amorphous oxide with a metal composition of In:Ga:Zn = 10:1:1, O atom (bonded to 4 In; 3.35 Å from the defect) at an O vacancy (charge 0; the missing O was bonded to 3 In and 1 Ga; nearest metals Ga at 1.7 Å, In at 1.9 Å, In at 2.4 Å, In at 2.9 Å and In at 3.5 Å)
functional: LAK on r2SCAN geometries
remark: such values missed their lab check; a learned potential made the glass; the sign means little, as η is near 1
¹⁷O NMR quadrupolar coupling parameter C_Q: -2.30 MHz

hydroxylated α-Al2O3(0001) with 15.3 bridging OH per nm², reaction O-Al(OMe)2* + H2O → O-Al(OH)(OMe)* + MeOH (co-reactant's ligand exchange; following O-H* + Al(OMe)3 → O-Al(OMe)2* + MeOH; the grafted Al is bonded to one O and two OH of the surface), cell area 1.37 nm²
functional: r2SCAN+rVV10
ZPVE correction to ΔE‡ referenced to the adsorbed reactants: -0.09 eV
zero-point correction to E_TS − E(separated reactants): 0.03 eV
zero-point energy correction to the adsorption energy before reaction: 0.12 eV
reaction zero-point energy change ΔZPE (infinitely separated reactants to infinitely separated products): 0.06 eV

ferroelectric orthorhombic hafnium dioxide, (Mg_Hf + N_O) complex, charge +2, spin 1/2, on the O site with 3 Hf at a mean 2.10 Å, about C1 symmetry, nucleus: N with 2 O at 1.34 to 1.36 Å, 1 Mg at 2.29 Å and 1 Hf at 2.31 Å, part of the defect and with the most spin
functional: DFT-HSE06
remark: the electron may be partly the host's own
nitrogen-14 hyperfine interaction tensor eigenvalue closest to zero: -0.13 MHz
intermediate-magnitude principal value of the ¹⁴N hyperfine tensor: -1.45 MHz
¹⁴N HFC tensor principal value of greatest magnitude: 109 MHz
core-polarization correction to the ¹⁴N Fermi-contact hyperfine coupling: -36.3 MHz

gas-phase proton-transfer reaction GeCl2I2 + HI → GeClI3 + HCl
functional: CCSD(T)//ωB97X-D3(BJ)
H(products) − H(reactants) at 298 K: -12.5 kJ mol⁻¹

amorphous oxide with a metal composition of In:Ga:Zn = 1:1:2, Ga atom (bonded to 4 O; 3.16 Å from the defect) at an O vacancy holding one H (charge +1; as H on metal; the missing O was bonded to 1 In and 2 Zn; nearest metals Zn at 1.9 Å, Zn at 1.9 Å, In at 2.8 Å, Ga at 3.2 Å and Ga at 3.4 Å)
functional: DFT-r2SCAN
remark: such values missed their lab check; a learned potential made the glass
gallium-71 quadrupolar coupling C_Q: 30.9 MHz
asymmetry parameter of the nuclear quadrupole interaction: 0.68

N diffusion along the coincidence interface of Mo(110) with bcc Ta(110), matched at 9:8 surface cells, rotated by 19.5°, Ta strained by 1.1% and 1.1%
functional: RPBE
remark: the same calculation in r2SCAN missed its lab check; an idealized interface; metastable, as the host can rebuild around the defect; the defect probably lies lower away from the interface; an atom of the conductor has entered the other material
diffusion barrier of interstitial N along [-111]: 1.33 eV
diffusion barrier of interstitial N along [1-12]: 1.36 eV

wurtzite zinc oxide (P6$_3$mc), Tc-on-Zn substitution, charge +3, spin 1, about C3v symmetry, nucleus: Zn with 4 O at 1.90 to 2.24 Å, 3.11 Å from the atom with the most spin, mean of 3 alike
functional: DFT-HSE06
remark: the isotropic part lacks core polarization
principal component of A(⁶⁷Zn) with the smallest absolute value: 6.35 MHz
middle ⁶⁷Zn A-tensor principal value (ordered by magnitude): 6.49 MHz
principal component of A(⁶⁷Zn) with the largest absolute value: 7.53 MHz

fivefold site of GaF3(01-12), reaction Ga(C2H5)* + F* + C2H6(g) → Ga(C2H5)2* + HF(g) at a top Ga atom (originally bonded to 5 F), 2.01 nm² supercell
functional: RPBE//r2SCAN+rVV10
remark: not checked against measurements; a state may be metastable
reaction energy ΔE for taking up the ligand: 1.25 eV

gaseous BMe2(SiMe3), name: dimethyl(trimethylsilyl)borane
functional: B2GP-PLYP-D3(BJ)//ωB97X-D3(BJ)
remark: not checked against measurements
vertical ionization potential: 8.82 eV
adiabatic ionisation energy: 7.86 eV

the reaction SiH3SiH2* → SiH3* + SiH2* on Ni/Si-terminated NiSi(010) (axes b < a < c)
functional: r2SCAN+rVV10//rev-vdW-DF2
remark: not checked against measurements; a pose with a barely broken bond is lower
surface reaction energy ΔE, each adsorbate in its own cell: -0.46 eV

amorphous indium zinc oxide with an atomic In:Zn ratio of 5:1, O atom (bonded to 2 In and 2 Zn; 3.64 Å from the defect) at interstitial H (charge +1; as a hydroxyl; nearest metals Zn at 2.5 Å, In at 2.6 Å, In at 2.6 Å, In at 3.0 Å and Zn at 3.2 Å)
functional: DFT-r2SCAN
remark: not checked against measurements; a learned potential made the glass; without the cell's charged background, about 0.2 eV higher per unit of positive charge; with the core hole its sign may differ
initial-state contribution to the O 1s binding energy shift from the average over O atoms in the defect-free film: -0.03 eV
defect-induced initial-state shift in the O 1s binding energy of the same atom: 0.01 eV

m-zirconium oxide, (Cl_O + Ta_Zr) complex, charge -1, spin 1/2, on the O site with 3 Zr at a mean 2.09 Å, about C1 symmetry, nucleus: Ta with 6 O at 2.09 to 2.32 Å and 1 Cl at 2.39 Å, part of the defect and with the most spin
functional: PBEsol on HSE06 geometries
remark: transition-metal guests' couplings missed their lab check; this charge is never the stable one; much of the isotropic part may be the PAW potential's error; the PAW potential made test molecules' isotropic parts too large; the orbital term is left out, and may be large; the isotropic part lacks core polarization
isotropic hyperfine coupling constant of ¹⁸¹Ta: -223 MHz

second intermediate in the aqueous cleavage of the Hf-N bond of Hf(OH)3-NHHf(OH)3 (a cluster model of the oxidised surface of a nitride of Hf) by HF2⁻, 3 further explicit waters, etchant at 1 mol/L, a path on which the metal first binds the new group; at this point: with the bond whole and a new group other than water on the metal
functional: B3LYP-D4/C-PCM
Hf-N bond distance (bond to the leaving group): 2.259 angstrom

CHC(C)CC adsorbed on Al/Ru-terminated RuAl(110)
functional: RPBE//rev-vdW-DF2
remark: the same calculation in rev-vdW-DF2 missed its lab check
formation energy relative to CH4(g) and H2(g): 9.16 eV

TiRu (Pm-3m), bound C–vacancy pair, with the vacancy on the Ti site,, 4 Ru and 1 Ti around the carbon atom
functional: DFT-r2SCAN
remark: rough, from a coarse k-mesh
relaxation volume ΔV_rel: -3.7 Å³

clean Al(111), reaction WCl5 → WCl4* + Cl* (dissociative adsorption), 1.10 nm² supercell
functional: r2SCAN+rVV10
remark: not checked against measurements
precursor-state adsorption energy before reaction (negative = bound): -2.90 eV
reaction energy relative to the separated reactants: -3.21 eV
reaction energy ΔE, separated reactants → product, at the most favorable site found: -3.37 eV

amorphous oxide with a metal composition of In:Ga:Zn = 2:1:3, O atom (bonded to 2 In, 1 Ga and 1 Zn; to 1 In, 1 Ga and 1 Zn without the defect; 3.96 Å from the defect) at an O vacancy with one H 2.2 Å away (charge -1; as H on metal; the missing O was bonded to 1 Ga and 2 Zn; the metals nearest to the vacant site are In at 1.6 Å, In at 1.8 Å, Ga at 2.5 Å, Zn at 2.6 Å and Zn at 3.2 Å)
functional: DFT-r2SCAN
remark: such values missed their lab check; a learned potential made the glass; the structure isn't a minimum in HSE06; metals trap two of the electrons, and in HSE06 such forms are almost never as stable as charge +1; includes a lasting rearrangement of the glass
¹⁷O NMR quadrupolar coupling parameter C_Q: 3.25 MHz
asymmetry parameter of the nuclear quadrupole interaction: 0.62

Si36O75H6 model of amorphous SiO2 with a 1:6 OH-to-Si ratio, reaction Si-O + HBr → Si-Br + H-O of one molecule with one Si-O bond, encounter complex before reaction at one typical 1.59 Å bond, first shell of attacked Si: 4 O, of departing O: 2 Si, angle at O 172°
functional: r2SCAN+rVV10
remark: the glass is a bond-switching model
distance of the departing oxygen atom from the attacked silicon atom: 1.59 angstrom
distance from the molecule-derived Br to the attacked Si site: 3.80 angstrom
interatomic distance between the reacting molecule's Br and the migrating H: 1.44 angstrom
distance between the leaving O and the transferred H: 2.53 angstrom

bixbyite indium sesquioxide, (Ga_In + Zr_In) complex, charge +1, on the In site with 6 O at 2.18 Å and the In site with 6 O at 2.13 to 2.23 Å, atom: Zr with 6 O at 2.07 to 2.20 Å, part of the defect
functional: r2SCAN ΔSCF
remark: such values missed their lab check, which had only other elements
Zr 3d BE shift referenced to the zirconium-on-indium defect with charge +1: -0.02 eV
initial-state component of the Zr 3d XPS chemical shift, referenced to zirconium substituting for indium in the +1 charge state: 0.00 eV
Zr 3d XPS shift due to final-state effects (referenced to zirconium substituting for indium in the +1 charge state): -0.02 eV

In-for-Ta substitution in amorphous Ta40W35Si25, avg. over sites
functional: DFT-r2SCAN
remark: a learned potential made the glass
Bader effective charge of In, positive for electron loss: 0.13 e
V_Bader(In): 16.2 Å³
magnetic moment of the indium atom, m(In): 0 μB
nearest-neighbor distance of In: 2.65 angstrom

gallium(III) nitride (GaN), (Li_Ga + H_i) complex, charge 0, spin 1/2, about Cs symmetry, nucleus: Ga with 4 N at 1.94 to 1.95 Å, 3.53 Å from the atom with the most spin
functional: PBEsol on HSE06 geometries
remark: the isotropic part lacks core polarization
Fermi contact term for ⁶⁹Ga: -15.2 MHz
b(⁶⁹Ga) (axial hf term, A∥ = a + 2b): 0.56 MHz

gaseous BEt2Cl, name: chlorodiethylborane
functional: G0W0@ωB97X-D3(BJ)//ωB97X-D3(BJ)
negative of the energy of occupied level 1 relative to vacuum, counted from the highest, degenerate levels grouped: 10.6 eV
negative of the energy of occupied level 2 relative to vacuum, counted from the highest, degenerate levels grouped: 11.9 eV
negative of the energy of occupied level 3 relative to vacuum, counted from the highest, degenerate levels grouped: 11.9 eV
negative of the energy of occupied level 4 relative to vacuum, counted from the highest, degenerate levels grouped: 12.2 eV
negative of the energy of occupied level 5 relative to vacuum, counted from the highest, degenerate levels grouped: 12.7 eV
negative of the energy of occupied level 6 relative to vacuum, counted from the highest, degenerate levels grouped: 13.0 eV

reactant complex of the protolysis reaction NiCl2 + HN(CH3)2 → Ni(N(CH3)2)Cl + HCl in the gas phase, on the triplet surface
functional: ωB97X-D3(BJ)
Ni-Cl internuclear distance for the bond broken in going from reactants to products: 2.14 angstrom
Mayer bond order of the Ni–Cl bond broken in the reaction: 0.96
H-N internuclear distance for the bond broken in going from reactants to products: 1.02 angstrom
Mayer bond order of the H–N bond broken in the reaction: 0.95
Ni-N bond distance (bond that forms during the reaction): 2.03 angstrom
bond order (Mayer) of the Ni–N bond formed on going from reactants to products: 0.49

Σ9 (221)/[1-10] symmetric tilt grain boundary in face-centred cubic Cu, T = 0 K, tension along the boundary normal with fixed in-plane cell, 80-site bicrystal 5.1 Å wide at its narrowest, 12 Å boundary separation, cutoff 450 eV, ε referenced to the clean bicrystal's length
functional: DFT-r2SCAN
bond length of the Cu–Cu neighbors most stretched under load at peak stress: 2.84 angstrom
largest empty-sphere radius at the maximum stress, measured to nuclear centers: 2.2 angstrom
maximum sideways shift between adjacent atoms at the stress peak: 0.1 angstrom

bare tetragonal SrTiO3(001), SrO-ended, ordered monolayer of the phosphonic acid C10H6F17O3P (R-PO(OH)2 → RPO3H* + H*, R = 1H,1H,2H,2H-perfluorodecyl, H* on a surface anion)
functional: r2SCAN+rVV10 on rev-vdW-DF2 geometries
remark: not checked against measurements; a small difference, which magnifies errors; at one density or more, protons moved, so the layer isn't quite the equation's product; at one density or more, includes a rearrangement of the surface
energy change per molecule added on taking the packing density from 1.65 to 2.20 per nm² (negative if energy is released): -4.3 eV
energy change per molecule added on taking the packing density from 2.20 to 3.30 per nm² (negative if energy is released): -3.0 eV

Zn2SnO4 (P4122), C on Sn's site
functional: DD-RSH-CAM
remark: this charge state isn't settled
shortest C–O bond length, q = +4: 1.26 angstrom
carbon displacement from the lattice site in the +4 charge state: 1.33 angstrom
shortest C–O bond length, q = +1: 1.27 angstrom
carbon displacement from the lattice site in the +1 charge state: 1.20 angstrom
shortest C–O bond length, q = 0: 1.26 angstrom
carbon displacement from the lattice site in the 0 charge state: 1.22 angstrom

amorphous oxide with a metal composition of In:Ga:Zn = 1:2:1, O atom (of a hydroxyl; neighbours Ga at 1.99 Å (which has 5 O), Zn at 2.25 Å (4 O), In at 2.28 Å (6 O); H at 1.003 Å; 1.0 Å from the defect) at interstitial H (charge +1; as a hydroxyl; nearest metals Zn at 2.3 Å, In at 2.4 Å, Ga at 2.6 Å, In at 2.6 Å and Ga at 2.8 Å)
functional: LAK on r2SCAN geometries
remark: such values missed their lab check; a learned potential made the glass
¹⁷O NMR quadrupolar coupling parameter C_Q: -4.68 MHz
asymmetry parameter of the nuclear quadrupole interaction: 0.58

the gas-phase protolysis Al(CH3)2Cl + (CH3)3CNH2 → Al((CH3)3CNH)(CH3)2 + HCl
functional: ωB97X-D3(BJ)
distance between the Al and Cl atoms of the reacting bond in the first reactant: 2.11 angstrom
Al-Cl Mayer BO (reacting bond, reactant 1): 1.14
Hirshfeld charge q_Al in reactant 1: 0.58 e
second reactant's reacting H–N bond length: 1.02 angstrom
H–N Mayer bond order in the second reactant (reacting bond): 0.99

Fe interstitial in a-Al2O3, for q = +1, averaged over cells with only the lowest-energy site of each counted
functional: DFT-r2SCAN
remark: a learned potential made the glass
Bader effective charge of Fe, positive for electron loss: 0.79 e
total spin magnetic moment: 3 μB

α-cristobalite SiO2(101) surface with 4.9 single silanol groups per nm², band of the bend of OH bonded to Si (mixed with the Si-O stretch of OH bonded to Si; motion of the slab's own bonds; one mode per cell) at the reacting site before the step O-SiMe3* + SiH2(NEt2)2 → O-SiH2(NEt2)* + SiMe3(NEt2) (earlier: SiMe3(NMe2) binds at O-H and loses NMe2 as HNMe2), 1.6 nm² surface cell
functional: r2SCAN+rVV10
contribution of the assigned motion to the band: 63 %

Mn substituting for Ni at the Σ7 (321)[-111] symmetric tilt grain boundary in CsCl-type NiAl, 1.09 solute atoms per nm²
functional: DFT-PBEsol
magnetic moment of the Mn impurity: 2.93 μB

Sb interstitial in a-Cu50Ta50, starting positions at the largest voids, after relaxation, mean over sites
functional: RPBE on r2SCAN geometries
remark: not checked against measurements; a learned potential made the glass
solution energy relative to bulk Sb: 0.70 eV
E_sol at the saddle point of the easiest hop, referenced to bulk Sb: 1.72 eV